Within r2SCAN meta-GGA, O6 Sn2 Zr1 (P-31m, No. 162) is found to have a bulk elastic modulus of 202 GPa.
Cu1 Ni1 Rh1 Ti1 (Pmmm, No. 47) was studied in HSEsol, where its bulk elastic modulus equals 222 GPa.
Hf3 P4 (I-43d, No. 220) was studied in DFT (PBEsol), where its bulk elastic modulus equals 148 GPa.
Within DFT (PBEsol), Mo1 O5 Si1 (C2/c, No. 15) is found to have a bulk elastic modulus of 73 GPa.
B2 In1 Nb4 P1 (P-6m2, No. 187) was studied in DFT (PBEsol), where its bulk elastic modulus equals 179 GPa.
Al1 Br3 Cl3 Rb1 (P1, No. 1) was studied in DFT (PBEsol), where its bulk elastic modulus equals 5 GPa.
Within DFT (PBEsol), Al1 Ge1 Ni1 (P4/nmm, No. 129) is found to have a bulk elastic modulus of 128 GPa.
half-Heusler ZrRuTe was studied in WC, where its bulk elastic modulus equals 154 GPa.